1. ordered WS1.5Te0.5 in C2/m, nanosheet, N = 2 layers: HSE06+D3(BJ) electron band mass 0.41 m_0
2. CoCrP2 in P2_1/m: DFT (PBEsol) minimum interatomic distance 2.228 Å
3. ordered In0.5Al0.5As0.375Sb0.625 in Fmm2: hybrid DFT (HSE06) calculated widest band gap in the vicinity of the Fermi level 0.931 eV, calculated highest occupied to lowest unoccupied eigenvalue gap 0.931 eV
4. IrCuB in Fdd2, Cu_i^{0} center, simulation box of 24 atoms: DFT (r2SCAN) average DOS within approximately ±0.4 eV of the Fermi level 0.235 states/eV per atom
5. ordered Mg0.8Zn0.2Ag, (110)-oriented film, ca. 9 Å thick, outermost magnesium exchanged for cadmium: optB88-vdW work function φ 4.5 eV
6. TaMoB(0 0 1) surface in Cmcm, 6.3-Å-thick slab: rev-vdW-DF2 average DOS within approximately ±0.2 eV of the Fermi level 0.548 states/eV per atom
7. TiNbCN(1 0 0) surface in C2/m, 8.7-Å-thick slab: DFT (r2SCAN) average DOS within approximately ±0.2 eV of the Fermi level 0.399 states/eV per atom
8. BaRh2P2 in I4/mmm, Rh_P^{0} center, simulation box of 25 atoms: SCAN average DOS within approximately ±0.4 eV of the Fermi level 0.379 states/eV per atom
9. ordered In0.2Ga0.8P0.5Sb0.5 in Cm, V_Ga^{0} center (site 8 of 8), simulation box of 40 atoms: mBEEF calculated highest occupied to lowest unoccupied eigenvalue gap 0.000 eV
10. Sc2Zr3C4(0 0 1) surface in C2/m, 14.1-Å-thick slab: DFT (r2SCAN) average nearest-neighbor distance ⟨dNN⟩ 2.252 Å, film thickness (nucleus to nucleus) 12.38 Å, minimum interatomic distance 2.179 Å
11. TbAgCu4 in F-43m: DFT (r2SCAN) average DOS within approximately ±0.4 eV of the Fermi level 1.042 states/eV per atom, spin polarisation near the Fermi level -56.99 %, highest spin magnetic moment among all atomic sites 6.068 Bohr magnetons
12. Co5Ag3 in P1, Au_Ag center (next to 6 Ag and 6 Co), sublattice concentration 1/12: DFT (r2SCAN) average DOS within approximately ±0.4 eV of the Fermi level 0.738 states/eV per atom, spin polarisation near the Fermi level -65.47 %, M_tot per cell 36.84 Bohr magnetons, highest spin magnetic moment among all atomic sites 1.967 Bohr magnetons
13. LiFePb2O6(0 1 0) surface in C2/c, 7.9-Å-thick slab: DFT (r2SCAN) (remark: not the ground state) magnetic moment per atom 0.3 μB per atom
14. Pt5Pd3 in R-3m, V_Pd^{0} center, simulation box of 32 atoms: DFT (r2SCAN) average DOS within approximately ±0.4 eV of the Fermi level 1.481 states/eV per atom
15. Nb8Mn in I4/mmm, V_Nb^{0} center (14-fold site), Mn-rich limit, 27-atom supercell: PET-OMat-S (machine-learned potential) E_f 3.1 eV
16. Y6N5F in C2/m: DFT (r2SCAN) formation energy per atom -2.1 eV atom⁻¹
17. AgCN4H4 in P-1, H_i^{0} center, simulation box of 40 atoms: rVV10 M_tot per cell 1 Bohr magnetons
18. ordered Sr0.25Ca0.75SnO3 in Pm, V_O^{0} center (site 8 of 8), relative to the pure elements, supercell of 40 atoms: r2SCAN+D3(BJ)-ATM E_f 4.9 eV
19. MgZr3N in Pm-3m, Bi_Zr center, sublattice concentration 1/24: DFT (r2SCAN) a 4.536 Å, mean dopant–neighbour distance over the 2 closest atoms 2.410 Å, per-atom volume change ΔV/V0 1.162 %
20. ordered SrIrSi2.5Ge0.5 in Amm2: DFT (LDA) (remark: doubtful: it includes the strain energy of another functional's geometry) formation energy per atom -0.7 eV atom⁻¹
21. MgTiAu4(1 0 1) surface in P4/mmm, 12.7-Å-thick slab: DFT (r2SCAN) average nearest-neighbor distance ⟨dNN⟩ 2.751 Å, film thickness (nucleus to nucleus) 11.74 Å, minimum interatomic distance 2.591 Å
22. TiW5Al2 in P-4m2: optB88-vdW calculated band-gap energy 0.0 eV
23. Hf2ZrV2Se10 in C2/m, nanosheet, 1L: rVV10 formation energy per atom -0.9 eV atom⁻¹
24. ordered Ge0.75Si0.25(1 0 0) surface in P2_1/m, 13.7 Å thick hydrogen-passivated film: HSEsol calculated direct band gap 1.326 eV
25. Pt2AuZn7 in P3m1, Ni_Pt center (8-fold site), sublattice concentration 1/6: DFT (PBEsol) energy of substitution 1.2 eV
26. Pb3S2Se in P4/mmm, neutral Se vacancy, 24-atom cell, from the pure elements: DFT (LDA) (remark: doubtful: it includes the strain energy of another functional's geometry) E_f 2.0 eV
27. ordered CaAl0.25Ga0.75AsO in Cm: hybrid DFT (HSE06) average volume per atom 19 Å³/atom
28. YGeBi(0 0 1) surface in Cmcm, 10.4-Å-thick slab: DFT (PBEsol) surface energy 0.8 J/m2
29. Ru2CoAl2 in I4/mmm: PET-OMat-S (machine-learned potential) (remark: without LO-TO splitting) highest optical phonon frequency at Γ 377 cm^-1
30. Ca3Pt3Cu in Cmcm, C_i^{0} center, relative to the pure elements, supercell of 42 atoms: PET-OMAD-S (machine-learned potential) E_f 1.8 eV
31. ScTiGe4 in Amm2: DFT (r2SCAN) average DOS within approximately ±0.2 eV of the Fermi level 0.318 states/eV per atom
32. cubic ZrV2O7 in Pa-3, In_Zr center, sublattice concentration 1/4: LDA+U M_tot per cell 0.996 Bohr magnetons, highest spin magnetic moment among all atomic sites 0.067 Bohr magnetons